formula, space group, system, functional, remark, average electron speed at the Fermi level [10⁵ m/s]
hcp Ni, -, at p = 4.5 GPa, r2SCAN, doubtful, 2.518
RhCu2, P-3m1, -, LDA, doubtful, 3.669